Simulation summary

methylated a-SiO2 (SiOCH model) with 2.8 Si-CH3 and 1.4 OH per nm², reaction O-H* + Ir(MeCp)(chd) → O-Ir(MeCp)(chd·H)* (Ir(MeCp)(chd) = (1,3-cyclohexadiene)(methylcyclopentadienyl)iridium) at a full inhibitor layer of (dimethylamino)trimethylsilane (bound by SiMe3(NMe2) + H* → SiC3H9* + C2H7N; 0.7 per nm²), lateral cell area: 1.45 nm²; HSE06-D3(BJ)//r2SCAN+rVV10 (remark: not checked against measurements; one patch of a glass that a learned potential made; the slab may have a lower form); energy of the transition state with respect to the separated reactants: 1.36 eV; reaction barrier from the adsorbed state: 2.15 eV; TS energy on the inhibited surface relative to that on the uninhibited surface, each at its best site: 0.75 eV; reaction energy with the products still adsorbed, referenced to the separated reactants: 0.04 eV
clean (111) surface of copper, reaction [C5H4N]* + HfCp2Me2 → Me* + [C5H4N]Hf(C5H5)2Me* (HfCp2Me2 = bis(cyclopentadienyl)dimethylhafnium) at a full inhibitor layer of pyridine (bound by pyridine → C5H4N* + ½ H2; 4.7 per nm²), lateral cell area: 1.48 nm²; r2SCAN+rVV10 (remark: not checked against measurements; from a constrained structure, not a true saddle); energy of the transition state with respect to the separated reactants: 4.58 eV; reaction barrier from the adsorbed state: 5.20 eV
pristine TiN(100), reaction RuO4 → RuO3* + O* at a full inhibitor layer of butyltrihydroxysilane (bound by Si(nBu)(OH)3 → SiC4H11O3* + ½ H2; 5.6 per nm²), lateral cell area: 1.78 nm²; optB88-vdW//r2SCAN+rVV10 (remark: not checked against measurements; from a constrained structure, not a true saddle); energy of the transition state with respect to the separated reactants: 3.06 eV; reaction barrier from the adsorbed state: 3.69 eV; TS energy on the inhibited surface relative to that on the uninhibited surface, each at its best site: 9.13 eV
amorphous Al2O3 with 7.2×10¹⁴ OH/cm², reaction O-H* + MoCl5 → O-MoCl4* + HCl at a full inhibitor layer of octylphosphonic acid (bound by OctPO3H2 → OctPO3H2*; 4.5 per nm²), lateral cell area: 1.11 nm²; r2SCAN+rVV10 (remark: not checked against measurements; from a constrained structure, not a true saddle; one patch of a glass that a learned potential made; the reference layer relaxed to a lower form; the slab has a lower form); energy of the transition state with respect to the separated reactants: 4.41 eV; reaction barrier from the adsorbed state: 4.99 eV; TS energy on the inhibited surface relative to that on the uninhibited surface, each at its best site: 5.73 eV
clean (111) surface of iridium, reaction Ru(EtCp)2 → Ru(EtCp)* + EtCp* (Ru(EtCp)2 = bis(ethylcyclopentadienyl)ruthenium) at a full inhibitor layer of (dimethylamino)trimethylsilane (bound by SiMe3(NMe2) → SiC5H14N* + ½ H2; 1.9 per nm²), lateral cell area: 1.59 nm²; r2SCAN+rVV10 (remark: not checked against measurements; a higher saddle may lie on the way; the inhibitors move aside, over an unknown barrier; the top may be a constrained point on the way into the layer); energy of the transition state with respect to the separated reactants: 1.69 eV; TS energy on the inhibited surface relative to that on the uninhibited surface, each at its best site: 4.10 eV
bare Ru(0001), reaction [C4H9S]* + SiH2(NEt2)2 → NEt2* + [C4H9S]SiH2(NEt2) (SiH2(NEt2)2 = bis(diethylamino)silane) at a full inhibitor layer of butanethiol (bound by BuSH → C4H9S* + ½ H2; 5.7 per nm²), 1.57 nm² cell; rev-vdW-DF2//r2SCAN+rVV10 (remark: not checked against measurements; from a constrained structure, not a true saddle); energy of the transition state with respect to the separated reactants: 6.92 eV; reaction barrier from the adsorbed state: 7.45 eV
amorphous HfO2 with 6.7×10¹⁴ OH/cm², reaction O-H* + HfCl4 → O-HfCl3* + HCl at a full inhibitor layer of p-toluidine (bound by toluidine + OH* → C7H8N* + H2O; 4.2 per nm²), lateral cell area: 1.19 nm²; optB88-vdW//r2SCAN+rVV10 (remark: not checked against measurements; an unconfirmed saddle; one patch of a glass that a learned potential made; other bonds change too); energy of the transition state with respect to the separated reactants: 1.45 eV; reaction barrier from the adsorbed state: 1.98 eV; TS energy on the inhibited surface relative to that on the uninhibited surface, each at its best site: 2.94 eV
clean (110) surface of tungsten, reaction [C4H9S]* + Ru(tmm)(CO)3 → [C4H9S]Ru(tmm)(CO)2* + CO (Ru(tmm)(CO)3 = tricarbonyl(trimethylenemethane)ruthenium) at a full inhibitor layer of butanethiol (bound by BuSH → C4H9S* + ½ H2; 6.1 per nm²), lateral cell area: 1.48 nm²; optB88-vdW//r2SCAN+rVV10 (remark: not checked against measurements; from a constrained structure, not a true saddle); energy of the transition state with respect to the separated reactants: 8.28 eV; reaction barrier from the adsorbed state: 8.70 eV
Mo(110), with half a layer of O in threefold hollows (2×1), reaction MoO2Cl2 → MoO2Cl* + Cl* at a full inhibitor layer of butanethiol (bound by BuSH → C4H9S* + ½ H2; 5.0 per nm²), less one molecule per cell,, 1.82 nm² cell; rev-vdW-DF2//r2SCAN+rVV10 (remark: not checked against measurements; from a constrained structure, not a true saddle; the reference layer relaxed to a lower form; the top may be a constrained point on the way into the layer); energy of the transition state with respect to the separated reactants: -0.03 eV; TS energy on the inhibited surface relative to that on the uninhibited surface, each at its best site: 1.67 eV
bare C54-TiSi2(001), reaction [C2H5O]* + Hf(NMe2)4 → NMe2* + [C2H5O]Hf(NMe2)3 (Hf(NMe2)4 = tetrakis(dimethylamido)hafnium) at a full inhibitor layer of ethanol (bound by EtOH → C2H5O* + H*; 5.1 per nm²), 1.57 nm² cell; r2SCAN+rVV10 (remark: not checked against measurements; a surface atom is drawn up, over an unknown barrier; from a constrained structure, not a true saddle; includes a rearrangement of the surface; the slab has a lower form; the top may be a constrained point on the way into the layer); energy of the transition state with respect to the separated reactants: 0.38 eV
hydroxylated monoclinic ZrO2(-111), with 4.5 bridging OH per nm², carrying the product of O-H* + Mo(NMe2)4 → O-Mo(NMe2)3* + HNMe2, reaction Mo(NMe2)3* + H2 → MoH(NMe2)2* + HNMe2 (with further changes of bonds), lateral cell area: 1.33 nm²; HSE06-D3(BJ)//r2SCAN+rVV10 (remark: not checked against measurements; a barrierless path may exist; the precursor's own reaction is doubtful); energy of the transition state with respect to the separated reactants: 0.62 eV
non-crystalline RuO2 skin on Ru(0001) carrying 3.8 OH groups per nm² (native oxide of ruthenium, modelled), reaction O-H* + Ru(chd)(CO)3 → O-Ru(CO)3(chd·H)* (Ru(chd)(CO)3 = tricarbonyl(1,3-cyclohexadiene)ruthenium), lateral cell area: 1.57 nm²; rev-vdW-DF2//r2SCAN+rVV10 (remark: r2SCAN+rVV10 missed its lab check on barriers; its electronic state is in doubt; one patch of a glass that a learned potential made; other bonds change too); energy of the transition state with respect to the separated reactants: 0.42 eV; max ΔE‡ from a minimum on the path: 1.54 eV
amorphous Si3N4 with 4.3 NH2 and 4.3 NH per nm², reaction [C7H5O2]* + MoO2Cl2 → Cl* + [C7H5O2]MoO2Cl at a full inhibitor layer of benzoic acid (bound by PhCOOH + NH2* → C7H5O2* + NH3; 4.3 per nm²), less one molecule per cell,, 1.16 nm² cell; rev-vdW-DF2//r2SCAN+rVV10 (remark: not checked against measurements; an unconfirmed saddle; its edge-sharing tetrahedra may be unusually reactive; one patch of a glass that a learned potential made; the slab has a lower form); energy of the transition state with respect to the separated reactants: 1.45 eV; reaction barrier from the adsorbed state: 1.97 eV
hydroxylated hexagonal La2O3(0001), with 10.0 OH per nm², reaction [C6H6N]* + HfCl4 → Cl* + [C6H6N]HfCl3 at a full inhibitor layer of aniline (bound by aniline + OH* → C6H6N* + H2O; 3.3 per nm²), less one molecule per cell,, 1.20 nm² cell; rev-vdW-DF2//r2SCAN+rVV10 (remark: not checked against measurements; from a constrained structure, not a true saddle; the constraint may raise the top; the products lie above the transition state; the slab has a lower form; the surface has many forms, and lower ones may exist); energy of the transition state with respect to the separated reactants: -0.93 eV
clean (111) surface of rhodium, reaction Hf(NMe2)4 → Hf(NMe2)3* + NMe2* (Hf(NMe2)4 = tetrakis(dimethylamido)hafnium) at a full inhibitor layer of (dimethylamino)trimethylsilane (bound by SiMe3(NMe2) → SiC5H14N* + ½ H2; 2.0 per nm²), lateral cell area: 0.99 nm²; r2SCAN+rVV10 (remark: not checked against measurements; a surface atom is drawn up, over an unknown barrier; from a constrained structure, not a true saddle; r2SCAN+rVV10's magnetism here may be an artefact); energy of the transition state with respect to the separated reactants: 2.87 eV; reaction barrier from the adsorbed state: 3.89 eV; TS energy on the inhibited surface relative to that on the uninhibited surface, each at its best site: 6.11 eV
amorphous WO3 with 4.1 OH per nm² (a model of tungsten's native oxide), carrying the product of Mo(C6H6)2 → Mo(C6H6)* + C6H6, reaction Mo(C6H6)* + H2 → Mo(H2)* + C6H6, 1.46 nm² cell; rev-vdW-DF2//r2SCAN+rVV10 (remark: not checked against measurements; a lower path may exist; one patch of a glass that a learned potential made; the precursor's own reaction is doubtful; the products lie above the transition state; the reference surface relaxed to a lower form); energy of the transition state with respect to the separated reactants: 0.51 eV